DFT results

r²SCAN on HSE06 geometries run on m-zirconium(IV) oxide, substitutional cobalt on the zirconium site, charge +2, spin 5/2, about C1 symmetry, nucleus: O with 3 Zr at 2.15 to 2.23 Å, 2.93 Å from the atom with the most spin (remark: a lower, rearranged state exists; the ground state is unsure; in a test radical the isotropic part was over 25% off the all-electron value) finished: isotropic ¹⁷O hyperfine constant A_iso = -17.8 MHz, anisotropic part b of the ¹⁷O hyperfine interaction (A∥ = a_iso + 2b) = -22.1 MHz
r²SCAN on HSE06 geometries run on monoclinic hafnium(IV) oxide, substitutional tin on the hafnium site next to substitutional lutetium on the hafnium site, charge +1, spin 1, about C1 symmetry, nucleus: O with 3 Hf at 2.03 to 2.16 Å, 2.79 Å from the atom with the most spin (remark: in a test radical the isotropic part was over 25% off the all-electron value) finished: isotropic ¹⁷O hyperfine constant A_iso = -5.07 MHz, anisotropic part b of the ¹⁷O hyperfine interaction (A∥ = a_iso + 2b) = -5.45 MHz